GaIrGe(111) [F-43m, #216] | learned potential, on a structure that it relaxed and DFT didn't | CO adsorption energy from a machine learning potential (structure relaxed with that potential, not DFT) -1.27 eV
AlMg2SrN3(101) [Pnnm, #58] | DFT (r2SCAN) | γ_surf 1.04 J m-2
K2H(CN) [R3m, #160] | r2SCAN+rVV10 | heat of formation -0.34 eV/atom
Zn7BiO3F13 [P-1, #2] | DFT (r2SCAN) | high-frequency dielectric constant ε∞ (r2SCAN) 3.14
Rh2BaGe2 [I4/mmm, #139] | DFT (r2SCAN) | calculated bandgap energy 0.00 eV
pyrochlore V2Y2O7, bands: r2scan | constrained RPA (on r2SCAN's bands without spin) | on-site Coulomb repulsion U in the frontier d bands from constrained RPA 3.4 eV | intra-atomic exchange parameter J_cRPA for the frontier d states 0.44 eV | U/W (cRPA, frontier d bands) 2.55 | ion-to-ion electron-transfer cost over the orbitals' spread due to hopping 2.39
gallia(001) [C2/m, #12] | band alignment in G0W0 (on r2SCAN's bands) (remark: the crystal distorts in a learned potential) | ionization energy (G0W0) 9.88 eV | G0W0 electron affinity of the most stable surface 6.44 eV; vs observed: Ga2O3 (β): electron affinity 4 eV (bulk)
AlTlRh2 [P4/mmm, #123] | DFT (r2SCAN) | ρ 11.73 g/cm³ | ΔE vs. competing phases 77 meV atom⁻¹ | cohesion energy 4.65 eV/atom | Fermi-level density of states 0.32 per eV per atom
U3Zr2C5 [C2/m], no spin | DFT (r2SCAN) | heat of formation -0.54 eV/atom
W3Hf2N6 [P63/mcm, #193] | DFT (r2SCAN) | heat of formation -1.01 eV/atom
Fe5B4O12 [P-1, #2] | r2SCAN+U | calculated direct gap Eg^dir 1.23 eV
Ta24CsSi6Te24 [P4/m, #83] | r2SCAN+rVV10 | ρ 8.13 g/cm³ | ΔE vs. competing phases 7 meV atom⁻¹ | cohesion energy 5.87 eV/atom | Fermi-level density of states 0.12 per eV per atom
Ta14Te11Se15 [R3, #146] | DFT (r2SCAN) | cell volume per atom 23.9 Å³/atom
SnTc2Mo7 [P4/nmm, #129] | r2SCAN+rVV10 | cell volume per atom 16.2 Å³/atom
Mn2Ga2C [P63/mmc] | DFT (r2SCAN) | ρ 6.89 g/cm³ | ΔE vs. competing phases 83 meV atom⁻¹ | cohesion energy 4.06 eV/atom | Fermi-level density of states 0.37 per eV per atom
PtPdZnCdSm2La2O12 [P-1, #2] | HSEsol | cell volume per atom 12.4 Å³/atom